Simulation summary

Crystal & System & Theory & Remark & Sole stable charge state within the Si$_{0.75}$Ge$_{0.25}$ band gap [e] \\
\hline
a regular Si-Si bond near the interface of SiO2 on Si0.75Ge0.25(001) strained to Si & 1.5 Å into the Si0.75Ge0.25 from interface 1, at a site bonded to 1 O + 3 Si & HISS & one site in one model; shallow levels aren't counted & 0.00 \\